Calculated properties

1. Mo$_{4}$SeTe$_{7}$ (#8): r2SCAN+rVV10 a 28.84 angstrom, unit-cell parameter b 3.511 angstrom, c-axis lattice parameter 6.080 angstrom, D$_{calc}$ 7.483 g cm⁻³, mean NN distance 2.674 angstrom, interaxial angle β in the conventional cell 102.1 °
2. infinite-layer CuO$_{2}$Sr, uniaxially strained by +1.2% along [110]: r2SCAN meta-GGA a 3.924 angstrom, c-axis lattice parameter 3.441 angstrom, D$_{calc}$ 5.743 g cm⁻³, mean NN distance 2.124 angstrom, shortest O–neighbor distance in the first coordination shell 1.962 angstrom, d$_{max}$ from O to its first coordination shell 1.962 angstrom [measured: unstrained CuO2Sr (Cmcm): density = 5.32 g/cm³ (single crystal, X-ray density); unstrained CuO2Sr (tetragonal, P4/mmm): a = 3.93, c = 3.43 Å]
3. Al$_{2}$MgSe$_{4}$ (#166): HSE06+D3 a 3.867 angstrom, c-axis lattice parameter 39.03 angstrom, D$_{calc}$ 3.885 g cm⁻³, mean NN distance 2.387 angstrom
4. CHf$_{3}$N$_{3}$Zr (#221): r2SCAN meta-GGA a 4.569 angstrom, D$_{calc}$ 11.85 g cm⁻³, mean NN distance 2.285 angstrom
5. half-Heusler GeHfPt: r2SCAN meta-GGA a 6.138 angstrom, D$_{calc}$ 12.82 g cm⁻³, mean NN distance 2.658 angstrom, minimum pair distance r$_{min}$ around Pt sites 2.658 angstrom
6. AgIn$_{2}$Ni$_{2}$Pd (#65): r2SCAN meta-GGA a 5.482 angstrom, unit-cell parameter b 9.040 angstrom, c-axis lattice parameter 4.310 angstrom, D$_{calc}$ 8.727 g cm⁻³, mean NN distance 2.623 angstrom
7. AlBN2 (P-4m2), at 6 GPa: r2SCAN meta-GGA a 2.777 angstrom, c-axis lattice parameter 8.151 angstrom, D$_{calc}$ 3.477 g cm⁻³, mean NN distance 1.701 angstrom, shortest Al–neighbor distance in the first coordination shell 1.817 angstrom, d$_{max}$ from Al to its first coordination shell 1.824 angstrom
8. AgF$_{5}$Fr (#12): r2SCAN meta-GGA a 11.23 angstrom, unit-cell parameter b 4.216 angstrom, c-axis lattice parameter 7.014 angstrom, D$_{calc}$ 5.438 g cm⁻³, mean NN distance 2.132 angstrom, interaxial angle β in the conventional cell 128.4 °